Computed values

Within SG4, ordered In₀.₈₇₅Ga₀.₁₂₅As₀.₅Sb₀.₅ in Pm, #6 (remark: doubtful: it includes the strain energy of another functional's geometry) is found to have a ΔEf of -0.06 eV/atom.